Crystal & System & Functional & Remark & Result \\
\hline
monoclinic hafnium oxide & Pd_Hf defect, net spin 1 μB at charge -1 and 0 μB at charge -2, in a metastable form at charge -2 & HSE06 & a lower electronic state was found; such barriers missed their lab check, and real ones can be far lower & classical electron capture barrier at charge -1 from the configuration coordinate diagram 0.43 eV; Marcus barrier for electron capture in charge state -1 0.38 eV \\
cation–anion codoped Pca2₁ ZrO2 (Nb on 12.5% of cation sites, N on 6.25% of anion sites) & stress-free, one quasi-random Zr28Nb4O60N4 cell, uniform polarization reversal with oxygen crossing the cation planes, through Pbcm & HSE06 on r²SCAN+rVV10 geometries & - & calculated band gap E_g (at the transition state) 3.95 eV \\